First-principles data

Compound; Case; Theory; Remark; Shortest bond length Cl-Rh (to the surface) [Å]; Longest bond length Cl-Rh (to the surface) [Å]; Height above the adsorbate-free surface's top heavy atom [Å]
bare Rh(111) slab; "Cl atom (bonded to 3 Rh of the surface; one of 2 alike) of reacted WOCl4 (split into Cl2OW (on Rh) and 2 × Cl (on Rh)), coverage 1.01 per nm²"; r²SCAN+rVV10; other products may be lower; 2.38; 2.47; 1.9